In2Cu3 in R-3m | HSE | electronic DOS in a window of about ±0.2 eV centered on the Fermi energy 0.321 states/eV per atom